Simulation summary

formula, space group, functional, result
TaNb14Pt, Cmmm, r2SCAN, density of states at the Fermi level with spin-orbit coupling 1.04 per eV per atom; SOC-corrected cohesive energy 6.47 eV atom⁻¹
Mn3FeIr4, "Pmmm, #47", r2SCAN, magnetization 0.047 T; spin polarisation at the Fermi level 23 %
MgRhSn3, "C2/m, #12", r2SCAN, density of states at the Fermi level with spin-orbit coupling 0.31 per eV per atom
LaAg8Te6, "R-3, #148", r2SCAN+rVV10, calculated band gap with SOC 0.00 eV
Sb(SH)S, Pnma, r2SCAN+rVV10, occupied S 3p band center relative to the valence band maximum -2.76 eV
Sn3Bi, "Immm, #71", r2SCAN+rVV10, density of states at the Fermi level with spin-orbit coupling 0.46 per eV per atom
FeAgZn2, "P4/mmm, #123", r2SCAN, avg. Bader charge (Fe) 0.11 e; avg. Bader charge (Ag) -0.21 e; avg. Bader charge (Zn) 0.05 e
Ca5Si2Bi2, "Cmce, #64", r2SCAN+rVV10, Si 3p electron count per atom (filled states) 3.7; band center ε_3p − EF of occupied Si states -1.86 eV; Bi 6s electron count per atom (filled states) 1.8; band center ε_6s − EF of occupied Bi states -10.23 eV; Bi 6p electron count per atom (filled states) 4.7; band center ε_6p − EF of occupied Bi states -1.57 eV
MgHfPt2, "Fm-3m, #225", r2SCAN, calculated band gap with SOC 0.00 eV
Pt(NH3)2(OH)Cl·H2O, "P21/c, #14", r2SCAN + SOC, r2SCAN Eg w/ SOC 3.16 eV
KMgScS3, "P21/m, #11", r2SCAN+rVV10, Mg NQCC (absolute value) 4.94 MHz; highest-frequency Mg NQR line 1.42 MHz; principal EFG component Vzz at the Sc site 1.66 ×10²¹ V/m²; EFG asymmetry parameter η at the Sc site 0.73; Sc NQCC (absolute value) 8.84 MHz; highest-frequency Sc NQR line 1.79 MHz
Ba2(PO4)I, P21/c, r2SCAN, volume 22.7 Å³ per atom
SeF4, "P212121, #19", HSE06, calculated band-gap energy 6.11 eV
Mg2Ni3Ga, P63/mmc, r2SCAN, formation energy -0.33 eV atom⁻¹
SrMnPoO6, "P312, #149", r2SCAN, hull distance 35 meV per atom; cohesive energy Ec 4.49 eV atom⁻¹; mass density 5.81 g/cm3; energy of formation including the spin-orbit interaction -1.715 eV atom⁻¹
CuNiF4, "P21/c, #14", r2SCAN+U, elastic stiffness C46 -25.4 GPa
Zn4In2Ga5, "P-1, #2", r2SCAN, average Bader volume per Zn atom 16.7 Å^3; average Bader volume per In atom 23.1 Å^3; average Bader volume per Ga atom 18.8 Å^3
Ba2Cu2TeSF2, "P4mm, #99", HSE06, calculated band-gap energy 2.31 eV
Zr10Ge6C, "P-31m, #162", r2SCAN, Zr 4d electron count per atom (filled states) 3.0; band center ε_4d − EF of occupied Zr states -1.98 eV; Ge 4s electron count per atom (filled states) 1.3; band center ε_4s − EF of occupied Ge states -8.82 eV; Ge 4p electron count per atom (filled states) 3.1; band center ε_4p − EF of occupied Ge states -2.71 eV
Ta4AuAlC2, "P-6m2, #187", r2SCAN, C 2p electron count per atom (filled states) 3.3; band center ε_2p − EF of occupied C states -5.38 eV
YSbSe3, "P21/m, #11", r2SCAN, r2SCAN Eg w/o SOC 1.07 eV
Na2Ca3PbO6, C2/m, r2SCAN, electron effective mass 0.48 m₀
K2SnAs2S6, P-3, r2SCAN+rVV10, compression modulus 35 GPa
Hf2CoIr, P4/mmm, r2SCAN, volume 16.8 Å³ per atom